formula, symmetry, functional, result
rhombohedral Rh2Te3 (rhodium telluride), #167, r²SCAN, product of resistivity and electron mean free path along the least favourable axis 45.1 ×10⁻¹⁶ Ω m²
hexagonal SmNiAs (samarium nickel arsenide), #187, r²SCAN, product of resistivity and electron mean free path along the least favourable axis 19.4 ×10⁻¹⁶ Ω m²
tetragonal Ta-Mn-Pt compound TaMnPt2, #123, r²SCAN, product of resistivity and electron mean free path along the least favourable axis 19.7 ×10⁻¹⁶ Ω m²; transport spin polarization -66 %
Ca2InBi2, P63/mmc, r2SCAN+rVV10, product of resistivity and electron mean free path along the least favourable axis 27.0 ×10⁻¹⁶ Ω m²
Sr2AgSi, R3m, r2SCAN+rVV10, product of resistivity and electron mean free path along the least favourable axis 55.9 ×10⁻¹⁶ Ω m²; transport spin polarization -18 %
tetragonal ScZr2NbO (scandium zirconium niobium oxide), #123, r²SCAN, product of resistivity and electron mean free path along the least favourable axis 12.0 ×10⁻¹⁶ Ω m²
monoclinic HfNb5C6 (hafnium niobium carbide), #12, r²SCAN, product of resistivity and electron mean free path along the least favourable axis 11.5 ×10⁻¹⁶ Ω m²
tetragonal Sr-Pt-Zn compound SrPt2Zn2, #139, r²SCAN, product of resistivity and electron mean free path along the least favourable axis 24.9 ×10⁻¹⁶ Ω m²